Simulation summary

4H-SiC in P63mc, interstitial B, 4H polytype, charge 0, spin 1/2, about Cs symmetry, nucleus: C with 4 Si at 1.84 to 1.91 Å, 2.63 Å from the atom with the most spin, mean of 2 alike by PBEsol on HSE06 geometries (remark: this charge is never the stable one) => ¹³C isotropic hyperfine parameter a_iso 18.0 MHz, ¹³C anisotropic hyperfine parameter b (A∥ = a + 2b) 2.59 MHz, spin density integrated over the atom's Voronoi cell 0.028 electrons
amorphous In-Ga-Zn oxide (In:Ga:Zn = 1:3:6), O atom (neighbours Ga at 1.88 Å (which has 5 O), Zn at 2.00 Å (4 O), In at 2.11 Å (5 O); 2.81 Å from the defect) at interstitial H (charge -1; as H on metal; nearest metals Zn at 1.7 Å, In at 1.9 Å, Zn at 2.8 Å, Zn at 2.9 Å and Zn at 3.2 Å) by HSE06 on r2SCAN geometries (remark: such values missed their lab check; a learned potential made the glass; usually not the lowest form at this charge; the sign means little, as η is near 1) => ¹⁷O C_Q 4.20 MHz, electric field gradient asymmetry parameter 0.96